## rhombohedral PrOF [R-3m]
r2SCAN+rVV10 results
E_f: -4.12 eV/atom

## Li3TlCl6 [R3]
r2SCAN+rVV10 results
E_f: -1.64 eV/atom